{"formula": "an O vacancy with added N near the interface of amorphous ZrO2 on amorphous Al2O3", "case": "0.1 Å into the amorphous Al2O3 from interface 1", "xc": "HSE06", "remark": "one site in one model; a metastable level; a nearby site is lower; a lower state of another sort isn't counted; includes a wider rearrangement of the stack; an unsure charge correction; this method missed its lab check", "thermodynamic charge-state transition energy (+4/+3) measured from the valence band top of amorphous ZrO₂ [eV]": 1.36}